At the r2SCAN+rVV10 level, Mg-doped wurtzite ZnO with Mg on 66.7% of cation sites ((0001) film, -1% biaxial strain, one Mg32Zn16O48 SQS) shows a density of 3.857 g/cm³, an effective polar phonon frequency (perpendicular to c) of 492 cm-1 and an effective polar phonon frequency (along c) of 447 cm-1.

According to B2GP-PLYP-D3(BJ)//ωB97X-D3(BJ), gaseous CH3OO (name: methylperoxyl radical) (remark: the ion is at best metastable) has an adiabatic ionization energy of 10.07 eV.

According to HSE06-D3(BJ)//r2SCAN+rVV10, the reaction O-[C3H9Si]* + Hf(MeCp)2Me2 → O-Hf(MeCp)2Me* + [C3H9Si]Me (Hf(MeCp)2Me2 = dimethylbis(methylcyclopentadienyl)hafnium) at a full inhibitor layer of (dimethylamino)trimethylsilane (bound by SiMe3(NMe2) + H* → SiC3H9* + C2H7N; 2.5 per nm²), less one molecule per cell, on amorphous HfO2 with 6.7 OH per nm² (1.19 nm² cell) (remark: not checked against measurements; one patch of a glass that a learned potential made) has a reaction energy (from the separated reactants to the adsorbed products) of -0.08 eV and a reaction energy (from the separated reactants to the separated products) of -1.16 eV.

According to r2SCAN ΔSCF on HSE06 geometries, a Ga atom (bonded to 4 As at 2.47 to 2.48 Å; 9.3 Å into the In0.5Ga0.5As from the interface) in a stack of Al2O3/cation-terminated In0.5Ga0.5As(001) (remark: atoms' shifts narrowly missed their lab check; one small model of the interface; the alloy is an ordered stand-in) has a core-level Ga 2p binding-energy shift (relative to the mean line inside the In0.5Ga0.5As) of 0.00 eV.

According to r²SCAN, an In atom (neighbours O at 2.07, 2.08, 2.09, 2.10 and 2.29 Å; nearest metal Ga at 3.05 Å; 6.28 Å from the defect) at an O vacancy holding one H (charge 0; as H on metal; the missing O was bonded to 1 In, 1 Ga and 2 Zn; nearest metals Zn at 1.7 Å, Zn at 1.9 Å, Ga at 2.2 Å, In at 2.4 Å and Ga at 3.5 Å) in amorphous In-Ga-Zn oxide (In:Ga:Zn = 1:4:1) (remark: not checked against measurements; a learned potential made the glass; this method's Ga and In couplings were 30 to 70% too small in two measured radicals; the isotropic part lacks core polarization; this form is never the stable one in HSE06) has an isotropic ¹¹⁵In hyperfine coupling of 106 MHz, a principal ¹¹⁵In hyperfine value (smallest in size) of 103 MHz, a principal ¹¹⁵In hyperfine value (middle in size) of 103 MHz and a principal ¹¹⁵In hyperfine value (largest in size) of 112 MHz.

At the PBEsol on HSE06 geometries level, P on O's site in MgO (space group Fm-3m) (charge 0, spin 1/2, about D3d symmetry, nucleus: O with 6 Mg at 2.06 to 2.15 Å, 3.08 Å from the atom with the most spin, mean of 6 alike) shows an isotropic ¹⁷O hyperfine coupling a of 2.03 MHz, an axial ¹⁷O hyperfine coupling b (A∥ = a + 2b) of -0.03 MHz, a quadrupole coupling eQVzz/h of ¹⁷O of 1.15 MHz and a net spin on the atom (in its Voronoi cell) of -0.002 electrons.

According to LAK on r2SCAN geometries, an O atom (bonded to 2 Ga and 1 Zn; 3.14 Å from the defect) at interstitial H (charge +1; as a hydroxyl; nearest metals In at 2.6 Å, In at 2.6 Å, In at 2.9 Å, Ga at 3.1 Å and In at 3.1 Å) in InGaZnO4 in a low-density amorphous state at 5.24 g/cm³ (remark: such values missed their lab check; a learned potential made the glass; the sign means little, as η is near 1) has a quadrupole coupling C_Q of ¹⁷O of -4.03 MHz.

At the ωB97M-V//r2SCAN+rVV10 level, the reaction ZnCl2(NH3)* + NH3(g) → ZnCl2(NH3)2* at a top Zn atom (originally bonded to 3 O) on unmodified (10-10) surface of B4-type (wurtzite) ZnO (1.34 nm² slab cell) (remark: not checked against measurements; a state may be metastable) shows a reaction energy of the ligand's uptake of -1.26 eV.

At the LAK on r2SCAN geometries level, an O atom (bonded to 1 In and 3 Zn; 2.71 Å from the defect) at interstitial H (charge -1; as a hydroxyl; nearest metals Zn at 2.5 Å, Zn at 2.5 Å, In at 2.5 Å, Zn at 2.6 Å and Zn at 2.8 Å) in non-crystalline In-Zn oxide of metal composition In:Zn = 1:2 (remark: such values missed their lab check; a learned potential made the glass; metals trap two of the electrons, and in HSE06 such forms are almost never as stable as charge +1) shows a quadrupole coupling C_Q of ¹⁷O of -1.73 MHz.

At the PBEsol level, (Na, In)-codoped w-ZnO with Na on 8.33% and In on 8.33% of cation sites (unstressed single-domain crystal, disorder represented by a single Zn40Na4In4O48 quasirandom cell) (remark: not checked against measurements; the gap is narrow, which makes responses unsure) shows a piezoelectric constant e33 of 1.31 C/m², a piezoelectric constant e31 of -0.62 C/m², a piezoelectric constant e15 of -0.48 C/m² and a piezoelectric constant e31,f of a clamped film of -1.36 C/m².

At the r2SCAN-D4//ωB97X-D3(BJ) level, the NbF5···SiH2Cl2 precursor complex on the gas-phase silylation pathway to Nb(SiHCl2)F4 + HF (S = 0) (remark: not checked against measurements) shows an enthalpy at 298 K relative to the separated reactants of -23.1 kJ/mol.

At the r²SCAN level, CoSi2 (space group Fm-3m) (fluorite-type structure, in hydrostatic tension) shows a stiffness of the softest long-wavelength acoustic wave (at 12% mean linear strain) of 18.1 GPa.

At the r2SCAN+rVV10 level, a rutile TiO2 supercell (8 formula units) with 1 Hf substituting for Ti (fully relaxed, space group C2/m) (remark: not checked against measurements) shows an effective coordination number of Hf of 6, a largest displacement of Hf from its ideal site of 0.00 Å and a largest displacement of O from its ideal site of 0.11 Å.

According to rev-vdW-DF2//r2SCAN+rVV10, the reaction SiH(NMe2)3 → Si(NMe2)3* + H* (SiH(NMe2)3 = tris(dimethylamino)silane) on bare Cu(111) (0.88 nm² cell) (remark: not checked against measurements) has a reaction energy (from the separated reactants to the adsorbed products, with the surface annealed) of -1.00 eV.

According to PBE0-D3(BJ)/SMD//B3LYP-D4 with no outer waters, the aqueous conversion of [TiO(CHO2)(OH)(H2O)3] (distorted octahedral, singlet, ligand bound by 1 carboxyl O) to [TiO(CHO2)(OH)(H2O)2] (square pyramidal, singlet, ligand bound by 1 carboxyl O) (balanced by liquid water; ligand, in any protonation state: formate) (remark: not checked against measurements) has a standard Gibbs energy change at 25 °C of -4.7 kJ/mol.

According to HSE06 on r2SCAN geometries, an In atom (bonded to 5 O; 3.68 Å from the defect) at interstitial H (charge -1; as a hydroxyl; nearest metals Zn at 2.3 Å, Zn at 2.5 Å, Zn at 2.7 Å, In at 2.7 Å and In at 2.8 Å) in amorphous In-Ga-Zn oxide (In:Ga:Zn = 4:2:3) (remark: such values missed their lab check, which had only other elements; a learned potential made the glass; it may ionize in a larger cell; metals trap two of the electrons, and in HSE06 such forms are almost never as stable as charge +1) has a quadrupole coupling C_Q of ¹¹⁵In of 122 MHz.